Relaxed structures from a DFT study of Ga on Al's site at the Sb core of the 90° Shockley partial in AlSb (F-43m)

They can include metastable forms and reference structures, such as a clean host or a free molecule. Learned potentials proposed many of the starting structures, and made any amorphous part.

The defect in the dipole's cell (Al287GaSb288, charge +2), relaxed in r2SCAN:
576
Lattice="21.3824 -21.4636 0.0156 23.9224 21.4636 -0.0279 0 0 17.4789" pbc="T T T"
Al 24.749 -17.424 0.014
Sb 24.635 -14.751 0.009
Sb 17.072 -14.744 0.011
Al 19.599 -13.848 0.012
Sb 11.96 -11.179 0.022
Sb 19.564 -11.167 0.009
Sb 27.092 -11.151 0.003
Al 22.09 -10.276 0.007
Sb 22.127 -7.597 0.008
Sb 29.624 -7.614 0.004
Al 9.378 -6.681 0.016
Al 17.094 -6.697 0.003
Al 24.651 -6.699 0.005
Al 32.134 -6.75 0.021
Sb 32.187 -4.074 0.01
Sb 9.285 -3.994 0.018
Sb 17.221 -4.018 0
Sb 24.781 -4.019 0.002
Al 4.179 -3.126 0.011
Al 19.788 -3.13 0.004
Al 27.31 -3.111 -0.003
Sb 20.15 -0.467 0.001
Al 1.242 0.461 0.011
Sb 23.027 3.128 -0.001
Sb 38.591 3.087 0.011
Sb 15.626 3.264 0
Al 25.567 4.041 -0.001
Al 41.114 4.041 -0.011
Al 18.128 4.085 0.001
Sb 33.328 6.648 0.034
Sb 18.201 6.738 0.009
Sb 25.689 6.716 0.001
Al 20.705 7.618 0.002
Al 28.227 7.599 0.006
Al 35.872 7.574 0.001
Sb 13.215 10.257 -0.009
Sb 20.728 10.284 0.006
Sb 28.268 10.282 0.001
Al 15.721 11.122 0.031
Al 23.233 11.188 -0.004
Al 30.802 11.171 0.014
Sb 23.192 13.864 -0.008
Sb 30.776 13.861 -0.004
Al 18.187 14.673 -0.009
Al 25.703 14.758 -0.011
Sb 25.586 17.437 -0.022
Al 20.55 18.313 -0.02
Sb 3.804 -0.455 0.073
Al 8.655 0.464 0.081
Al 33.304 3.944 0.087
Sb 15.694 13.781 0.076
Al 34.71 -3.275 0.208
Al 15.107 0.674 0.285
Sb 35.25 -0.667 0.732
Al 12.718 0.672 1.446
Sb 37.896 -0.666 1.928
Sb 13.319 -3.902 2.031
Al 13.261 -6.613 2.123
Sb 31.338 -0.503 2.129
Al 26.468 0.468 2.107
Al 42.805 0.479 2.147
Sb 11.935 3.176 2.071
Al 7.062 4.092 2.144
Al 9.474 7.639 2.129
Sb 18.492 -18.321 2.191
Al 21.004 -17.415 2.195
Sb 20.874 -14.744 2.193
Sb 28.363 -14.716 2.173
Al 15.755 -13.89 2.196
Al 23.384 -13.848 2.191
Sb 15.751 -11.186 2.189
Sb 23.344 -11.175 2.189
Sb 30.83 -11.175 2.173
Al 33.348 -10.353 2.186
Al 18.291 -10.282 2.196
Al 25.852 -10.273 2.191
Al 10.696 -10.244 2.211
Sb 33.337 -7.707 2.189
Sb 18.334 -7.592 2.202
Sb 25.881 -7.601 2.188
Sb 10.709 -7.529 2.199
Al 20.877 -6.704 2.195
Al 28.393 -6.72 2.184
Sb 5.493 -4.002 2.203
Sb 21.011 -4.023 2.2
Sb 28.491 -4.044 2.182
Al 38.257 -3.308 2.187
Al 31.002 -3.178 2.196
Al 8.02 -3.063 2.239
Al 15.958 -3.084 2.164
Al 23.556 -3.113 2.185
Sb 23.904 -0.446 2.166
Al 5.094 0.468 2.243
Al 19.018 0.463 2.208
Sb 4.607 3.12 2.182
Sb 19.293 3.128 2.19
Sb 26.836 3.13 2.171
Al 37.185 3.894 2.193
Al 21.809 4.034 2.187
Al 29.417 3.997 2.179
Al 14.386 4.156 2.163
Sb 37.135 6.612 2.178
Sb 21.927 6.706 2.187
Sb 29.506 6.686 2.184
Sb 14.45 6.795 2.192
Al 16.967 7.61 2.196
Al 24.443 7.616 2.186
Al 32.062 7.559 2.229
Sb 16.975 10.264 2.211
Sb 24.484 10.294 2.184
Sb 32.092 10.268 2.199
Al 19.474 11.161 2.191
Al 27.007 11.19 2.184
Sb 19.433 13.829 2.19
Sb 26.981 13.873 2.178
Al 21.925 14.741 2.178
Al 29.506 14.776 2.183
Sb 21.805 17.416 2.166
Al 24.294 18.328 2.161
Sb 23.951 21.002 2.163
Al 35.832 -6.857 2.301
Sb 16.505 -0.451 2.264
Sb 34.536 3.035 2.323
Sb 35.79 -4.206 2.422
Sb 7.699 -0.387 2.407
Al 33.787 0.456 2.656
Sb 12.771 -0.411 3.984
Al 38.909 0.457 4.23
Sb 14.509 -7.526 4.342
Al 12.145 -3.022 4.27
Sb 27.584 -0.454 4.332
Sb 41.499 -0.46 4.27
Al 30.092 0.461 4.258
Sb 15.56 3.129 4.325
Al 41.11 4.031 4.341
Al 10.739 4.132 4.285
Sb 10.721 6.782 4.304
Sb 25.567 17.422 4.348
Al 20.548 18.335 4.342
Sb 22.257 -18.332 4.38
Al 24.752 -17.421 4.38
Sb 17.069 -14.755 4.375
Sb 24.628 -14.754 4.377
Al 19.598 -13.857 4.376
Al 27.125 -13.856 4.373
Sb 11.961 -11.19 4.387
Sb 19.567 -11.178 4.375
Sb 27.077 -11.193 4.373
Al 22.092 -10.285 4.374
Al 29.58 -10.323 4.362
Al 14.488 -10.238 4.365
Sb 29.574 -7.671 4.369
Sb 22.131 -7.607 4.373
Al 32.094 -6.892 4.375
Al 17.072 -6.665 4.383
Al 24.65 -6.702 4.371
Al 9.452 -6.565 4.388
Sb 32.088 -4.257 4.361
Sb 39.484 -4.102 4.401
Sb 17.169 -3.973 4.394
Sb 24.775 -4.026 4.367
Sb 9.477 -3.828 4.39
Al 4.152 -3.139 4.378
Al 19.759 -3.111 4.38
Al 27.297 -3.126 4.364
Sb 3.794 -0.466 4.375
Sb 20.131 -0.447 4.439
Al 1.26 0.468 4.354
Al 15.275 0.455 4.432
Al 22.698 0.462 4.381
Sb 23.039 3.127 4.368
Sb 30.665 3.093 4.392
Sb 38.567 3.114 4.358
Sb 8.244 3.254 4.355
Al 18.066 4.022 4.37
Al 25.581 4.036 4.358
Sb 33.323 6.638 4.441
Sb 18.172 6.692 4.38
Sb 25.703 6.717 4.364
Al 20.681 7.589 4.371
Al 28.241 7.612 4.364
Al 35.873 7.56 4.372
Al 13.217 7.651 4.372
Sb 13.208 10.296 4.376
Sb 20.715 10.259 4.371
Sb 28.292 10.303 4.364
Al 15.73 11.112 4.403
Al 23.22 11.172 4.369
Al 30.829 11.214 4.374
Sb 15.713 13.759 4.445
Sb 23.182 13.849 4.363
Sb 30.839 13.922 4.361
Al 18.187 14.693 4.384
Al 25.691 14.746 4.36
Al 33.291 3.932 4.508
Al 34.509 -3.305 4.603
Al 8.803 0.668 4.661
Sb 34.005 -0.684 5.141
Al 11.184 0.667 5.814
Sb 31.348 -0.671 6.31
Sb 15.771 -11.153 6.547
Sb 30.832 -11.176 6.547
Al 13.258 -6.612 6.546
Sb 13.313 -3.898 6.537
Al 30.956 -3.302 6.537
Sb 37.905 -0.511 6.467
Al 26.445 0.484 6.538
Al 42.779 0.464 6.461
Sb 11.918 3.172 6.451
Al 14.41 4.058 6.517
Sb 14.437 6.719 6.539
Al 9.481 7.632 6.504
Al 24.442 7.603 6.549
Al 27.005 11.174 6.549
Sb 26.972 13.857 6.542
Al 21.925 14.746 6.545
Al 29.497 14.752 6.541
Sb 21.806 17.425 6.53
Al 24.297 18.337 6.532
Sb 23.96 21.014 6.504
Sb 18.467 -18.332 6.557
Al 20.986 -17.427 6.563
Sb 20.861 -14.754 6.565
Sb 28.364 -14.712 6.572
Al 23.375 -13.861 6.564
Al 15.799 -13.842 6.56
Sb 23.333 -11.187 6.563
Al 18.309 -10.27 6.558
Al 25.841 -10.288 6.555
Al 33.342 -10.326 6.578
Al 10.697 -10.249 6.572
Sb 33.334 -7.677 6.586
Sb 18.348 -7.588 6.553
Sb 25.862 -7.621 6.559
Sb 10.71 -7.534 6.569
Al 28.375 -6.759 6.557
Al 35.841 -6.848 6.64
Al 20.889 -6.703 6.556
Sb 28.442 -4.094 6.556
Sb 5.471 -4.031 6.554
Sb 21.02 -4.026 6.552
Al 38.222 -3.192 6.563
Al 7.991 -3.088 6.557
Al 15.926 -3.053 6.601
Al 23.564 -3.117 6.554
Sb 23.916 -0.452 6.561
Al 4.916 0.473 6.587
Al 18.839 0.459 6.617
Sb 4.604 3.138 6.552
Sb 19.273 3.113 6.557
Sb 26.816 3.143 6.553
Al 21.799 4.02 6.55
Al 29.38 4.031 6.551
Al 37.281 4.016 6.579
Al 7.072 4.097 6.57
Sb 21.922 6.697 6.554
Sb 29.493 6.711 6.558
Sb 37.194 6.7 6.555
Al 16.946 7.588 6.565
Al 32.044 7.59 6.597
Sb 16.967 10.247 6.586
Sb 24.482 10.281 6.551
Sb 32.086 10.289 6.567
Al 19.471 11.138 6.557
Sb 19.442 13.803 6.554
Sb 35.807 -4.197 6.715
Sb 7.421 -0.456 6.662
Sb 34.743 3.086 6.698
Sb 16.226 -0.38 6.768
Al 35.474 0.5 7.018
Sb 11.149 -0.44 8.342
Al 11.812 -3.053 8.632
Al 39.156 0.446 8.601
Al 30.351 0.456 8.612
Al 10.748 4.115 8.644
Sb 22.252 -18.335 8.748
Sb 24.635 -14.751 8.748
Al 27.121 -13.812 8.744
Sb 19.564 -11.167 8.749
Sb 27.092 -11.151 8.743
Al 14.498 -10.267 8.737
Al 22.09 -10.277 8.747
Al 29.603 -10.28 8.732
Sb 14.539 -7.571 8.71
Sb 22.126 -7.597 8.748
Sb 29.623 -7.614 8.743
Al 17.094 -6.697 8.743
Al 24.65 -6.699 8.745
Sb 39.478 -4.129 8.722
Sb 17.222 -4.018 8.74
Sb 24.779 -4.019 8.744
Al 4.178 -3.126 8.75
Al 19.789 -3.13 8.744
Al 27.307 -3.113 8.736
Sb 20.151 -0.467 8.741
Sb 27.755 -0.452 8.659
Sb 41.663 -0.469 8.682
Al 1.241 0.461 8.75
Al 22.684 0.465 8.727
Sb 8.302 3.137 8.727
Sb 23.028 3.128 8.739
Sb 30.696 3.113 8.709
Sb 15.626 3.264 8.739
Al 25.568 4.041 8.738
Al 41.114 4.041 8.728
Al 18.129 4.085 8.741
Sb 18.201 6.738 8.749
Sb 25.689 6.715 8.741
Sb 10.714 6.763 8.686
Al 13.221 7.61 8.723
Al 20.705 7.618 8.741
Al 28.227 7.599 8.746
Al 35.872 7.574 8.741
Sb 13.215 10.259 8.731
Sb 20.728 10.284 8.745
Sb 28.269 10.281 8.741
Al 23.233 11.188 8.735
Sb 23.192 13.864 8.731
Sb 30.776 13.86 8.736
Al 18.186 14.673 8.73
Al 25.703 14.758 8.728
Sb 25.586 17.437 8.717
Al 20.549 18.314 8.719
Al 24.749 -17.424 8.754
Sb 17.072 -14.744 8.75
Al 19.599 -13.848 8.752
Sb 11.96 -11.18 8.761
Al 32.134 -6.752 8.764
Al 9.378 -6.681 8.755
Sb 32.193 -4.075 8.765
Sb 9.285 -3.994 8.758
Sb 3.804 -0.455 8.812
Al 8.654 0.463 8.821
Sb 38.59 3.087 8.751
Al 33.304 3.944 8.828
Sb 33.328 6.648 8.774
Al 15.721 11.123 8.771
Al 30.802 11.171 8.754
Sb 15.694 13.781 8.815
Al 34.715 -3.278 8.952
Al 15.107 0.674 9.026
Sb 35.25 -0.668 9.472
Al 12.718 0.672 10.184
Sb 37.896 -0.665 10.669
Sb 13.319 -3.902 10.771
Al 26.468 0.468 10.847
Sb 11.936 3.176 10.81
Sb 18.493 -18.321 10.93
Al 21.004 -17.415 10.934
Sb 20.874 -14.744 10.932
Sb 28.364 -14.716 10.913
Al 15.755 -13.89 10.935
Al 23.384 -13.848 10.93
Sb 15.751 -11.186 10.929
Sb 23.344 -11.175 10.928
Sb 30.83 -11.175 10.912
Al 33.348 -10.352 10.927
Al 18.291 -10.282 10.936
Al 25.852 -10.273 10.93
Sb 33.336 -7.705 10.932
Sb 18.334 -7.592 10.942
Sb 25.881 -7.601 10.928
Sb 10.709 -7.529 10.938
Al 20.877 -6.704 10.935
Al 28.393 -6.72 10.924
Al 13.261 -6.613 10.862
Sb 5.493 -4.002 10.943
Sb 21.011 -4.023 10.94
Sb 28.492 -4.044 10.921
Al 38.259 -3.308 10.929
Al 31.003 -3.178 10.948
Al 15.958 -3.084 10.903
Al 23.556 -3.113 10.926
Sb 31.338 -0.503 10.868
Sb 23.905 -0.446 10.906
Al 19.018 0.463 10.948
Al 42.806 0.479 10.886
Sb 4.607 3.12 10.922
Sb 19.293 3.128 10.929
Sb 26.836 3.13 10.911
Al 37.184 3.893 10.933
Al 21.809 4.034 10.927
Al 29.418 3.996 10.922
Al 7.062 4.092 10.883
Al 14.386 4.156 10.902
Sb 37.135 6.612 10.918
Sb 21.927 6.707 10.927
Sb 29.506 6.686 10.925
Sb 14.45 6.795 10.931
Al 9.474 7.639 10.868
Al 16.967 7.61 10.935
Al 24.443 7.616 10.926
Sb 24.484 10.294 10.924
Sb 32.092 10.267 10.939
Al 19.474 11.161 10.931
Al 27.007 11.19 10.924
Sb 19.433 13.829 10.929
Sb 26.981 13.873 10.917
Al 21.925 14.741 10.918
Al 29.506 14.776 10.922
Sb 21.805 17.416 10.905
Al 24.294 18.328 10.901
Sb 23.952 21.002 10.903
Al 10.696 -10.244 10.95
Al 35.832 -6.858 11.042
Al 8.019 -3.063 10.979
Sb 16.506 -0.451 11.003
Al 5.094 0.468 10.982
Al 32.062 7.559 10.969
Sb 16.975 10.265 10.95
Sb 7.698 -0.387 11.147
Sb 34.536 3.034 11.063
Sb 35.793 -4.207 11.166
Al 33.788 0.453 11.397
Sb 12.77 -0.411 12.722
Al 12.145 -3.022 13.009
Sb 41.5 -0.46 13.009
Al 30.093 0.455 13.001
Al 38.91 0.457 12.97
Al 10.739 4.131 13.024
Sb 10.721 6.782 13.044
Sb 22.258 -18.331 13.119
Al 24.753 -17.421 13.119
Sb 17.069 -14.754 13.114
Sb 24.628 -14.754 13.116
Al 19.598 -13.857 13.115
Al 27.125 -13.856 13.112
Sb 11.961 -11.19 13.127
Sb 19.567 -11.178 13.115
Sb 27.077 -11.193 13.112
Al 22.092 -10.285 13.114
Al 29.581 -10.323 13.101
Al 14.488 -10.238 13.105
Sb 29.575 -7.671 13.109
Sb 22.131 -7.607 13.113
Sb 14.509 -7.526 13.081
Al 32.093 -6.89 13.12
Al 17.072 -6.665 13.123
Al 24.651 -6.702 13.111
Al 9.452 -6.565 13.128
Sb 32.089 -4.255 13.115
Sb 39.487 -4.102 13.141
Sb 17.168 -3.973 13.133
Sb 24.777 -4.026 13.109
Sb 9.477 -3.828 13.129
Al 4.152 -3.139 13.117
Al 19.758 -3.11 13.119
Al 27.3 -3.125 13.102
Sb 3.794 -0.466 13.115
Sb 27.584 -0.453 13.072
Al 1.261 0.469 13.094
Al 22.699 0.462 13.12
Sb 15.56 3.129 13.064
Sb 23.039 3.127 13.108
Sb 30.666 3.088 13.134
Sb 38.568 3.115 13.097
Sb 8.244 3.254 13.095
Al 18.066 4.022 13.109
Al 25.58 4.037 13.098
Al 41.111 4.032 13.08
Sb 18.172 6.691 13.119
Sb 25.703 6.717 13.104
Al 13.217 7.65 13.111
Al 20.681 7.589 13.11
Al 28.241 7.612 13.104
Al 35.873 7.56 13.112
Sb 13.209 10.295 13.116
Sb 20.715 10.259 13.11
Sb 28.292 10.303 13.104
Al 15.73 11.111 13.143
Al 23.22 11.172 13.109
Al 30.829 11.214 13.114
Sb 23.182 13.849 13.102
Sb 30.838 13.923 13.101
Al 18.188 14.692 13.124
Al 25.691 14.746 13.099
Sb 25.567 17.422 13.088
Al 20.55 18.335 13.082
Sb 20.132 -0.447 13.179
Al 15.274 0.454 13.17
Al 33.291 3.931 13.248
Sb 33.323 6.637 13.181
Sb 15.714 13.758 13.185
Al 34.511 -3.304 13.346
Al 8.803 0.667 13.401
Sb 34.001 -0.686 13.883
Al 11.184 0.667 14.552
Sb 31.346 -0.688 15.052
Sb 37.905 -0.511 15.206
Al 42.78 0.464 15.2
Sb 11.918 3.172 15.19
Al 9.481 7.632 15.244
Sb 23.961 21.014 15.244
Sb 18.467 -18.332 15.297
Al 20.986 -17.427 15.302
Sb 20.862 -14.753 15.304
Sb 28.364 -14.712 15.311
Al 23.376 -13.86 15.303
Al 15.799 -13.842 15.3
Sb 15.771 -11.153 15.286
Sb 23.334 -11.186 15.302
Sb 30.833 -11.176 15.286
Al 18.309 -10.27 15.297
Al 25.842 -10.286 15.295
Al 33.342 -10.328 15.318
Al 10.697 -10.249 15.311
Sb 33.336 -7.679 15.326
Sb 18.348 -7.588 15.292
Sb 25.864 -7.618 15.298
Sb 10.709 -7.534 15.308
Al 28.379 -6.756 15.297
Al 20.889 -6.703 15.296
Al 13.257 -6.612 15.286
Sb 28.447 -4.09 15.296
Sb 5.471 -4.031 15.293
Sb 21.02 -4.026 15.292
Sb 13.312 -3.898 15.276
Ga 30.948 -3.305 15.274
Al 38.224 -3.192 15.303
Al 7.991 -3.088 15.297
Al 15.925 -3.053 15.341
Al 23.563 -3.117 15.294
Sb 23.915 -0.452 15.3
Al 4.916 0.473 15.327
Al 26.445 0.484 15.278
Sb 4.604 3.138 15.292
Sb 19.273 3.113 15.296
Sb 26.815 3.143 15.293
Al 21.799 4.021 15.29
Al 29.38 4.03 15.291
Al 37.282 4.016 15.318
Al 7.072 4.097 15.309
Al 14.41 4.057 15.256
Sb 14.438 6.718 15.278
Sb 21.922 6.697 15.294
Sb 29.493 6.711 15.298
Sb 37.194 6.701 15.295
Al 16.946 7.587 15.304
Al 24.441 7.603 15.289
Al 32.044 7.59 15.336
Sb 16.968 10.246 15.326
Sb 24.482 10.282 15.29
Sb 32.086 10.289 15.306
Al 19.471 11.138 15.296
Al 27.004 11.175 15.289
Sb 19.443 13.802 15.293
Sb 26.972 13.857 15.282
Al 21.925 14.746 15.285
Al 29.497 14.752 15.28
Sb 21.807 17.425 15.27
Al 24.298 18.337 15.271
Al 35.842 -6.849 15.38
Sb 7.421 -0.456 15.401
Al 18.839 0.459 15.356
Sb 34.744 3.086 15.437
Sb 35.81 -4.198 15.456
Sb 16.225 -0.38 15.507
Al 35.474 0.5 15.757
Sb 11.151 -0.44 17.082
Al 39.156 0.447 17.339
Al 30.351 0.45 17.35
Sb 14.539 -7.571 17.45
Al 11.812 -3.053 17.371
Sb 27.755 -0.451 17.398
Sb 41.663 -0.469 17.422
Sb 30.697 3.109 17.447
Al 10.748 4.114 17.383
Sb 10.713 6.763 17.426
Sb 22.252 -18.335 17.487
Al 27.121 -13.812 17.483
Al 14.497 -10.267 17.476
Al 29.604 -10.281 17.471
Sb 39.479 -4.129 17.461
Al 22.683 0.465 17.466
Sb 8.302 3.137 17.467
Al 13.221 7.608 17.463
